{"formula": "ordered MoSe0.5S1.5", "sg": "No. 156", "xc": "GLLB-SC", "mean electron effective mass [electron masses]": 0.63}
{"formula": "YLi4SbO6", "sg": "No. 5", "xc": "GGA-PBEsol", "mean electron effective mass [electron masses]": 0.57}
{"formula": "Mn2K2RbF7", "sg": "No. 139", "case": "+1.5% (001) biaxial strain", "xc": "vdW-DF", "remark": "not the ground state", "mean electron effective mass [electron masses]": 3.16}
{"formula": "ZnSrSe2", "sg": "No. 156", "case": "at 0.5 gigapascals", "xc": "LDA", "mean electron effective mass [electron masses]": 0.11}
{"formula": "ordered Mg0.4Zn0.6O", "sg": "No. 8", "xc": "GGA-PBEsol", "mean electron effective mass [electron masses]": 0.24}
{"formula": "ZnS", "sg": "No. 156", "xc": "GGA-PBE", "mean electron effective mass [electron masses]": 0.17, "experiment": "ZnS (phase not stated): electron mass = 0.28 m_e (at Γ)"}
{"formula": "GaInMgO4", "sg": "No. 74", "xc": "GGA-PBEsol", "mean electron effective mass [electron masses]": 0.26}
{"formula": "thenardite (Na2SO4)", "sg": "No. 70", "case": "(001)-plane biaxial strain: +3%, cell clamped out of plane", "xc": "GGA-PBEsol", "mean electron effective mass [electron masses]": 0.53}
{"formula": "Ti2PbBaO6", "sg": "No. 123", "xc": "GGA-PBEsol", "remark": "doubtful", "mean electron effective mass [electron masses]": 0.63}
{"formula": "HfSi5N8", "sg": "No. 82", "xc": "GGA-PBEsol", "mean electron effective mass [electron masses]": 0.82}
{"formula": "ZrAlLuO5", "sg": "No. 38", "case": "at 6 gigapascals", "xc": "GGA-PBEsol", "mean electron effective mass [electron masses]": 0.63}
{"formula": "Zn2CdS3", "sg": "No. 156", "case": "-1.2% axial strain in the [1-100] direction", "xc": "TPSS", "mean electron effective mass [electron masses]": 0.16}